Calculated properties

K2SO3 (P-3m1), Cl substituting for O, 1 in 18 by PBEsol => a-axis length 5.985 angstrom, lattice constant c 7.125 angstrom, d_avg (doped site to nearest atom) 2.837 angstrom, atomic volume change ΔΩ/Ω_0 5.174 %
Cu₃Pd₄Pt (Pmma) by r2SCAN => a-axis length 8.851 angstrom, b-axis lattice constant 5.385 angstrom, lattice constant c 4.638 angstrom